## amorphous Al2O3 surface with an OH density of 7.2 nm⁻², reaction [CH3S]* + MoCl5 → Cl* + [CH3S]MoCl4 at a full inhibitor layer of methanethiol (bound by MeSH + OH* → CH3S* + H2O; 4.5 per nm²), 1.11 nm² cell
r²SCAN+rVV10 results
remark: not checked against measurements; one patch of a glass that a learned potential made; the slab has a lower form
reaction energy from the separated reactants to the separated products: -0.90 eV

## substitutional Cu at a top-layer Al site of the Al-terminated γ-TiAl(110) surface, indices of the four-atom cell
rev-vdW-DF2 results
height h of Cu above the top atoms of the bare surface: -0.17 Å
Cu off-centering distance: 0.17 Å
r(Cu–nearest Al): 2.58 Å
r(Cu–nearest Ti): 2.73 Å
AIM atomic charge q_Cu: -0.86 e
maximum displacement of the host atoms: 0.05 Å

## 1,3-dimethylimidazol-2-ylidene adsorbed on α-cristobalite SiO2(101) with 4.9 single silanols per nm², coverage 0.61 per nm², reacted: C5H9N2 (with H from the surface, unbound)
ωB97M-V//r²SCAN+rVV10 results
remark: the same calculation in r2SCAN+rVV10 missed its lab check
adsorption energy with surface reaction, referenced to the gas-phase molecule (exothermic negative): -1.68 eV

## monoclinic HfZrO4 (hafnium zirconium oxide) (No. 7), (W_Hf–V_Hf) defect complex, an ordered alloy, in its lowest form at each charge
r2SCAN meta-GGA results
remark: the supercell may bias an open shell's anisotropy; not checked against measurements
lowest principal elastic dipole moment at charge -3 and E_F = E_v (positive sign: defect expands the lattice): 1.0 eV
middle eigenvalue of the elastic dipole tensor, charge state -3, E_F at the valence band maximum (positive for lattice expansion): 10.5 eV
highest principal component of the elastic dipole tensor, P_max (charge state -3, Fermi level at the valence band maximum, positive for expansion of the host): 12.4 eV

## monoclinic ZrO2 (P21/c), interstitial Zr, charge -1, spin 1/2, about C1 symmetry, nucleus: Zr with 7 O at 2.04 to 2.34 Å, 4.19 Å from the atom with the most spin
PBEsol on HSE06 geometries results
remark: hardly checked against measurements for such a metal; much of the isotropic part may be the PAW potential's error; the isotropic part is numerically unsure by about 3 MHz; the orbital term is left out, and may be large; the isotropic part lacks core polarization
⁹¹Zr isotropic hyperfine coupling constant: -0.85 MHz

## wurtzite ZnO (P63mc), Na on Zn's site next to a vacancy of O, charge +1, atom: O with 3 Zn at 1.91 to 1.92 Å and 1 Na at 2.16 Å, 2.2 Å from the defect
HSE06 ΔSCF on r²SCAN geometries results
remark: such values missed their lab check
O 1s binding energy shift with respect to the pristine bulk: -0.40 eV

## amorphous In-Ga-Zn oxide (In:Ga:Zn = 5:1:3), 24 Zn atoms, defect-free, quenched sample 1
LAK on r²SCAN geometries results
remark: such values missed their lab check; a learned potential made the glass
⁶⁷Zn C_Q magnitude averaged over all sites: 21.6 MHz
average absolute nuclear quadrupole coupling constant (C_Q) of ⁶⁷Zn for the 17 sites with 4-fold oxygen coordination: 21.2 MHz
average absolute nuclear quadrupole coupling constant (C_Q) of ⁶⁷Zn for the 5 sites with 5-fold oxygen coordination: 19.4 MHz

## SiH3N(C(CH3)(NCH3))(CH3) adsorbed on Si-terminated NiSi2(111)
optB88-vdW//rev-vdW-DF2 results
remark: the same calculation in rev-vdW-DF2 missed its lab check
binding energy to the surface (negative if bound): -1.17 eV
formation energy with CH4(g), NH3(g), SiH4(g) and H2(g) as reference species: 3.01 eV

## amorphous InGaZnO4, O atom (bonded to 2 In, 1 Ga and 1 Zn; 3.10 Å from the defect) at an O vacancy holding one H (charge +1; as H on metal; the missing O was bonded to 2 In and 1 Ga; nearest metals Ga at 1.9 Å, In at 2.1 Å, In at 2.7 Å, In at 3.5 Å and In at 3.6 Å)
r2SCAN meta-GGA results
remark: not checked against measurements; a learned potential made the glass; without the cell's charged background, about 0.2 eV higher per unit of positive charge; with the core hole its sign may differ
initial-state O 1s core-level shift (CLS) from the mean O binding energy in the defect-free film: -0.29 eV
initial-state contribution to the O 1s binding energy shift, referenced to the same atom with no defect present: 0.04 eV

## isolated Pt atom on substrate-free 1T-ZrS2 single layer with a cross-layer S vacancy pair on nearest-neighbour top and bottom sites
RPBE on r²SCAN+rVV10 geometries results
remark: not checked against measurements; the empty opening is metastable; assumes that the spin changes freely; leaving the opening costs more
permeation barrier across the sheet, referenced to the landing site: 1.27 eV

## O dangling bond (backed by one Al) near the interface of amorphous Al2O3 on monolayer WSe2, 1.2 Å into the amorphous Al2O3 from interface 2
HSE06+D3(BJ) results
remark: one site in one model; one charge is only metastable; the defect moves or rebonds away from this site; not converged with the cell's size; this method missed its lab check; includes rebonding
mass-weighted structural difference between the equilibrium geometries in charge states +1 and -1: 12.4 amu^½ Å

## pair of neutral Mg and Fe atoms in vacuum, lowest electronic state found, relative to the separate atoms
scalar-relativistic PBE0 results
remark: not checked against measurements
interatomic potential at 1 Å: 56.74 eV
interatomic potential at 1.1 Å: 36.02 eV
interatomic potential at 1.2 Å: 23.54 eV
interatomic potential at 1.3 Å: 15.83 eV
interatomic potential at 1.4 Å: 10.97 eV
interatomic potential at 1.5 Å: 7.581 eV

## Si(110), with one H on each top Si atom, after adsorbing 0.8 HCl per nm², 1.25 nm² cell
r²SCAN+rVV10 results
remark: a rebuilt layer, which a real surface needn't reach
Bader charge state (average net charge) of newly added Cl attached to 1 Si: -0.78 e
average Cl–Si distance for added Cl with 1 bonded Si neighbours: 2.094 Å

## gas-phase reaction Ag(hfac)(PH3) → Ag(hfac) + PH3, hfac: hexafluoroacetylacetonato
PBE0-D3(BJ) results
initial-state Ag-P bond length for the ligand that is lost: 2.308 Å
Wiberg-Mayer bond order to the leaving group (total): 0.51
k_rel (relaxed force constant) of the bond undergoing dissociation: 124 N/m
total Bader charge of the departing ligand in the reactant complex: 0.25 e
non-ZPE-corrected dissociation energy to fragments in their unrelaxed geometries: 141 kJ mol⁻¹

## cubic intermetallic NiAl (No. 221), neutral V_Al defect
PBEsol on r²SCAN geometries results
remark: not checked against measurements; the vacancy reconstructs
formation energy relative to bulk Al: 2.22 eV

## hydroxylated rutile SnO2(110), with 4.7 terminal OH and 4.7 bridging OH per nm², reaction OH* + BuSH → SBu* + H2O (BuSH = butanethiol), 1.29 nm² cell, gas at 10 Pa
transition-state theory on HSE06-D3(BJ)//r²SCAN+rVV10 results
remark: not checked against measurements; sensitive to the slab's thickness
Arrhenius activation energy for product desorption into the gas phase at 250 °C: 0.45 eV
log10 of the desorption rate constant of the gaseous product in s⁻¹ at 250 °C: 11.2

## short-circuited metal-ferroelectric-metal stack of orthorhombic Pca2_1 ZrO2(001) with SrO-terminated SrVO3(001) on both sides, 8 cation planes thick, cubic perovskite SrVO3 strained to fit the film, abrupt single-domain model, polarization counted from cubic fluorite
spin-polarized r²SCAN+rVV10 on geometries relaxed without spin results
remark: the same calculation in r2SCAN+rVV10 missed its lab check; the electrode is strained by up to 6.3%; sensitive to spin; includes any change in the interface's bonding
Φ_n(P away from electrode) − Φ_n(P toward electrode): -0.28 eV

## trigonal Ta2N (tantalum nitride) (No. 162), Si_Ta defect
optB86b-vdW on r²SCAN geometries results
remark: not checked against measurements
solution energy of Si relative to bulk Si and bulk Ta: 2.92 eV

## fourth transition state in the aqueous cleavage of the Si-N bond of Si(NH2)2(OH)-NHSiH3 (a cluster model of silicon nitride) by F⁻ with NH4⁺, 3 further explicit waters, etchant at 1 mol/L, its parts already together, associative path; at this point: H transfer
ωB97M-V/SMD//B3LYP-D4 results
Si-N Wiberg bond order (bond to the leaving group): 0.55
intrinsic atomic orbital (IAO) charge on the Si center: 1.78 e
charge of the departing N atom in the intrinsic atomic orbital basis: -1.04 e

## amorphous In_2Ga_1Zn_1O_x
r2SCAN meta-GGA results
remark: a learned potential made the glass
high-frequency relative permittivity (ε_∞): 4.17
density: 6.10 g/cm³

## gas-phase ligand exchange Ru(C2H5)Cp(CO)2 + Al(CH3)2Cl → RuCpCl(CO)2 + Al(C2H5)(CH3)2
transition-state theory with Eckart tunneling on ωB97M-V//ωB97X-D3(BJ) results
remark: not checked against measurements
log10 k at 100 °C (high-pressure limit, k in cm³ molecule⁻¹ s⁻¹): -31.8
log10 k at 200 °C (high-pressure limit, k in cm³ molecule⁻¹ s⁻¹): -28.4
log10 k at 300 °C (high-pressure limit, k in cm³ molecule⁻¹ s⁻¹): -26.2
log10 k at 400 °C (high-pressure limit, k in cm³ molecule⁻¹ s⁻¹): -24.6

## Ti_Ga + H near the interface of amorphous Al2O3 on amorphous InGaZnO4, 2.2 Å into the amorphous InGaZnO4 from interface 1
HISS results
remark: one site in one model; not checked against measurements
ΔE_pass relative to H2 molecules, E_F at mid-gap of a-InGaZnO4 (negative = exothermic): -2.08 eV

## bare C54-TiSi2(001), reaction MoO2Cl2 → MoO2Cl* + Cl* at a full inhibitor layer of aniline (bound by aniline → C6H6N* + H*; 4.5 per nm²), 1.57 nm² cell, gas at 10 Pa
transition-state theory on r²SCAN+rVV10 results
remark: not checked against measurements; from a constrained structure, not a true saddle; other bonds change too; the product can fall back, so it assumes a further step that takes 1 s; the slab has a lower form; the top may be a constrained point on the way into the layer; with estimated vibrations
log10 of the site-normalized net reaction rate in s⁻¹ at 250 °C, with competing channels neglected: -5.2
log10 of the site-normalized net reaction rate in s⁻¹ at 400 °C, with competing channels neglected: -7.0
log10 of the site-normalized net reaction rate in s⁻¹ at 550 °C, with competing channels neglected: -8.3

## wurtzite GaN with 33.3% In on the cation sublattice, (0001) film at -2% biaxial strain, one quasi-random Ga32In16N48 cell
r²SCAN+rVV10 results
remark: not checked against measurements
ε_⊥^S (static, E ⊥ c): 10.17
ε_zz (static, z ∥ c) at constant strain: 11.53

## amorphous In-Ga-Zn oxide (In:Ga:Zn = 1:3:2), Ga atom (bonded to 4 O; 3.37 Å from the defect) at an O vacancy holding one H (charge -1; as H on metal; the missing O was bonded to 1 Ga and 3 Zn; nearest metals Ga at 1.6 Å, Zn at 1.6 Å, Ga at 2.0 Å, Ga at 3.2 Å and Ga at 3.3 Å)
r2SCAN meta-GGA results
remark: such values missed their lab check; a learned potential made the glass; it may ionize in a larger cell; metals trap two of the electrons, and in HSE06 such forms are almost never as stable as charge +1
⁷¹Ga QCC (C_Q): -11.7 MHz
electric-field-gradient (EFG) asymmetry η: 0.58

## gaseous BBrI, name: bromoiodoboron
ωB97M-V without VV10//ωB97X-D3(BJ) results
remark: not checked against measurements
mean static electronic polarizability volume α′: 11.0 Å³

## Nb/1H-MoS2 monolayer with one upper-face S monovacancy (one Nb atom, no substrate)
RPBE on r²SCAN+rVV10 geometries results
remark: the same calculation in r2SCAN+rVV10 missed its lab check
binding energy at the most stable site, relative to the free atom (positive = bound): 4.88 eV
transition-state energy relative to the isolated atom, for passage through the sheet: -0.66 eV
relative energy of the deepest site (zero: adatom on pristine sheet): -2.72 eV
relative energy of the pass-through transition state (zero: adatom on pristine sheet): 1.50 eV

## Si–N bond-breaking reaction between H3PO4 and Si(OH)F2-NHSiH3 (silicon nitride in the cluster approximation) under aqueous conditions, 3 further explicit waters, etchant at 1 mol/L, associative path
LC-ωPBE-D3(BJ)/SMD//B3LYP-D4 results
remark: this method missed its lab check; the change with temperature is unreliable; ωB97M-V's Si-N barriers are far below those from measured etch rates
log10 of the Eyring rate constant per bond (s⁻¹) at 80 °C and 1 M etchant: 6.9
log10 of the Eyring rate constant per bond (s⁻¹) at 160 °C and 1 M etchant: 5.8

## bare RuAl(110), F atom (bonded to C; one of 2 alike) of intact adsorbed CF2, coverage 1.00 per nm²
r²SCAN on r²SCAN+rVV10 geometries results
remark: at best metastable, as a reacted form is lower
ground-state q_Bader(F): -0.68 e
Bader charge on F in the core-hole state, including the charge of the hole: -0.01 e
increase in the adsorbate's Bader electron population with the core hole (an overestimate of the charge transfer): 0.65

## wet-etch step in which aqueous HF2⁻ breaks the Ge-Si bond of the SiGe cluster model Ge(OH)3-SiH3, 3 further explicit waters, etchant at 1 mol/L, associative path
ωB97M-V/C-PCM//B3LYP-D4 results
remark: this method missed its lab check; the change with temperature is unreliable; ωB97M-V's barriers for Ge and SiGe are far above those from measured etch rates
log10 of the Eyring rate constant per bond (s⁻¹) at 80 °C and 1 M etchant: -12.1

## bulk solid ZrF4 (C2/c), etch reaction ZrF4(s) + 2 HNMe2(g) → ZrF2(NMe2)2(g) + 2 HF(g)
RPBE//r²SCAN+rVV10 results
remark: only r2SCAN+rVV10 has a lab check's verdict
ΔE_overall per atom removed: 2.86 eV

## sublimation Cu2(C10H21N2)2(s) → Cu2(C10H21N2)2(g) (C10H21N2 has SMILES CCC(C)N=C(C)[N-]C(C)CC), molecular crystal, space group C2/c, 2 formula units per primitive cell, an ordered model of a disordered crystal
PBE0-D4//rev-vdW-DF2 results
remark: the same calculation in rev-vdW-DF2 missed its lab check on differences between like compounds; the crystal's structure is less sure, from a coarse mesh
magnitude of the static lattice energy (vibrations neglected): 115.8 kJ mol⁻¹
ΔH_sub(298 K): 115.2 kJ mol⁻¹
D4 dispersion contribution to the static sublimation energy: 148.2 kJ mol⁻¹